Simulation summary

DD-RSH-CAM gives a Ba substitutional on Al in AlSb (F-43m, no. 216) a minimum Ba–Sb interatomic distance in charge state +1 of 3.20 Å, a Ba displacement from the ideal lattice site, charge state +1 of 1.41 Å, a minimum Ba–Sb interatomic distance in charge state 0 of 3.18 Å, a Ba displacement from the ideal lattice site, charge state 0 of 1.32 Å, a minimum Ba–Sb interatomic distance in charge state -1 of 3.13 Å and a Ba displacement from the ideal lattice site, charge state -1 of 1.26 Å.